{"compound": "PdBr₃F", "space_group": "C2/m, monoclinic", "method": "r2SCAN", "L*": 66, "color coordinate a*": -1, "b*": 6, "chroma C*": 6}
{"compound": "hexagonal pentatitanium trisilicide", "method": "r2SCAN", "L*": 79, "color coordinate a*": 1, "b*": 6, "chroma C*": 6}
{"compound": "LaNi₂Au", "space_group": "Pmma, orthorhombic", "method": "r2SCAN", "L*": 78, "color coordinate a*": -1, "b*": 2, "chroma C*": 2}
{"compound": "CaPdAu2", "space_group": "P4/mmm", "method": "r2SCAN", "L*": 78, "color coordinate a*": 7, "b*": 10, "chroma C*": 13}